{"formula": "PtS2", "case": "sheet, +2% biaxial strain in its plane", "xc": "PET-OMAD-S (machine-learned potential)", "energy relative to the unstrained cell [meV/atom]": 8.132, "mean in-plane stress, positive in tension [N/m]": 1.741}
{"formula": "MoSnS4", "sg": "P2_1/m, no. 11", "case": "-0.5% biaxial strain in the (001) plane", "xc": "PBE+D3(BJ)", "lattice constant a [Å]": 5.992, "lattice constant b [Å]": 3.419, "lattice constant c [Å]": 11.70, "density [g/cm³]": 4.809, "mean distance to the nearest neighbour [Å]": 2.476, "shortest distance from Mo to its first shell of neighbours [Å]": 2.401}
{"formula": "AgSbF2Br2", "sg": "P4mm", "case": "-1% biaxial strain in the (001) plane", "xc": "DFT-LDA", "remark": "doubtful: it relaxed to a cell whose proportions differ from the given one's by over 8%", "volume [Å³ per atom]": 18.1}
{"formula": "InScO3", "sg": "R3c, no. 161", "case": "+2.4% biaxial strain in the (0001) plane, other dimensions held", "xc": "GGA-PBEsol", "mean in-plane stress, positive in tension [GPa]": 9.712}
{"formula": "Cd3B2Ge3C2", "sg": "P-6m2", "case": "at 4.5 GPa", "xc": "r²SCAN", "change in volume [%]": -4.236}
{"formula": "M'-TaYO4", "case": "+0.8% biaxial strain in the (001) plane", "xc": "GGA-PBEsol", "energy relative to the unstrained cell [meV/atom]": 1.388, "mean in-plane stress, positive in tension [GPa]": 2.069}
{"formula": "NbW2Si6", "sg": "C2/m, no. 12", "xc": "GGA-PBE", "formation energy [eV per atom]": -0.38}
{"formula": "cubic BiLi3", "case": "+2.4% biaxial strain in the (001) plane, other dimensions held", "xc": "GGA-PBE", "remark": "without LO-TO splitting", "highest zone-center phonon frequency [cm⁻¹]": 307}